Q: What does G0W0 from PBEsol give for TaF3 (tantalum trifluoride) in Pm-3m (start: PBEsol)?
A: The excited-electron lifetime at 2 eV from one-shot GW on top of PBEsol is 1.4 fs, the hot-electron inelastic scattering length at 2 eV by G0W0 starting from PBEsol is 0.6 nm and the hot-electron inelastic scattering length at 5 eV by G0W0 starting from PBEsol is 0.2 nm.

Q: What does G0W0 from PBEsol give for MnCoB2 in Pmc2_1?
A: The excited-electron lifetime at 2 eV from one-shot GW on top of PBEsol is 3.2 fs, the hot-electron inelastic scattering length at 2 eV by G0W0 starting from PBEsol is 0.9 nm, the hot-electron inelastic scattering length at 5 eV by G0W0 starting from PBEsol is 0.5 nm, the hole lifetime at 2 eV (G0W0 on PBEsol) is 2.5 fs, the hole IMFP at 2 eV from PBEsol-based G0W0 is 0.6 nm and the λ_maj/λ_min for 2 eV electrons (G0W0/PBEsol) is 4.1.

Task: estimate the G0W0 from PBEsol result for Mn3FeNi6 in P4/mmm (start: PBEsol).
Answer: excited-electron lifetime at 2 eV from one-shot GW on top of PBEsol 3.3 fs, hot-electron inelastic scattering length at 2 eV by G0W0 starting from PBEsol 1.2 nm, hole lifetime at 2 eV (G0W0 on PBEsol) 2.0 fs, hole IMFP at 2 eV from PBEsol-based G0W0 0.3 nm, hot-electron inelastic scattering length at 5 eV by G0W0 starting from PBEsol 1.1 nm and λ_maj/λ_min for 2 eV electrons (G0W0/PBEsol) 18.4

Q: What does G0W0 from PBEsol give for FeCo6Ni3 in P4/mmm (start: PBEsol)?
A: The excited-electron lifetime at 2 eV from one-shot GW on top of PBEsol is 2.9 fs, the hot-electron inelastic scattering length at 2 eV by G0W0 starting from PBEsol is 1.9 nm, the hole lifetime at 2 eV (G0W0 on PBEsol) is 2.0 fs, the hole IMFP at 2 eV from PBEsol-based G0W0 is 0.4 nm, the hot-electron inelastic scattering length at 5 eV by G0W0 starting from PBEsol is 1.4 nm and the λ_maj/λ_min for 2 eV electrons (G0W0/PBEsol) is 12.2.

Task: estimate the G0W0 from PBEsol result for Fe3Rh in Fm-3m.
Answer: excited-electron lifetime at 2 eV from one-shot GW on top of PBEsol 3.4 fs, hot-electron inelastic scattering length at 2 eV by G0W0 starting from PBEsol 1.2 nm, hot-electron inelastic scattering length at 5 eV by G0W0 starting from PBEsol 1.1 nm, hole lifetime at 2 eV (G0W0 on PBEsol) 3.6 fs, hole IMFP at 2 eV from PBEsol-based G0W0 0.8 nm and λ_maj/λ_min for 2 eV electrons (G0W0/PBEsol) 23.6

Task: estimate the G0W0 from PBEsol result for FeCo6Si3 in P2_1/m.
Answer: excited-electron lifetime at 2 eV from one-shot GW on top of PBEsol 3.5 fs, hot-electron inelastic scattering length at 2 eV by G0W0 starting from PBEsol 1.6 nm, hot-electron inelastic scattering length at 5 eV by G0W0 starting from PBEsol 0.9 nm, hole lifetime at 2 eV (G0W0 on PBEsol) 3.4 fs, hole IMFP at 2 eV from PBEsol-based G0W0 0.3 nm and λ_maj/λ_min for 2 eV electrons (G0W0/PBEsol) 5.4

Task: estimate the G0W0 from PBEsol result for HgNbS2 in P6_3/mmc (start: PBEsol).
Answer: excited-electron lifetime at 2 eV from one-shot GW on top of PBEsol 11.2 fs, hot-electron inelastic scattering length at 2 eV by G0W0 starting from PBEsol 5.6 nm, hole lifetime at 2 eV (G0W0 on PBEsol) 3.2 fs, hole IMFP at 2 eV from PBEsol-based G0W0 1.1 nm and hot-electron inelastic scattering length at 5 eV by G0W0 starting from PBEsol 0.9 nm

Q: What does G0W0 from PBEsol give for Ag3Au2In in P-3m1 (start: PBEsol)?
A: The excited-electron lifetime at 2 eV from one-shot GW on top of PBEsol is 20.2 fs, the hot-electron inelastic scattering length at 2 eV by G0W0 starting from PBEsol is 22.9 nm, the hole lifetime at 2 eV (G0W0 on PBEsol) is 16.3 fs, the hole IMFP at 2 eV from PBEsol-based G0W0 is 11.5 nm and the hot-electron inelastic scattering length at 5 eV by G0W0 starting from PBEsol is 4.5 nm.